We ran transition-state theory on HSE06-D3(BJ)//r²SCAN+rVV10 on the reaction O-[C6H15Si]* + Hf(NMe2)4 → O-Hf(NMe2)3* + [C6H15Si]NMe2 (Hf(NMe2)4 = tetrakis(dimethylamido)hafnium) at a full inhibitor layer of butyl(dimethylamino)dimethylsilane (bound by SiMe2(nBu)(NMe2) + H* → SiC6H15* + C2H7N; 2.1 per nm²), less one molecule per cell, on amorphous SiO₂ surface with an OH density of 4.1 nm⁻² (1.45 nm² cell, gas at 10 Pa) (remark: not checked against measurements; an unconfirmed saddle; one patch of a glass that a learned potential made; the slab has a lower form; with estimated vibrations) and found that its log10(k/s⁻¹) from the adsorbed state at 250 °C is -11.3.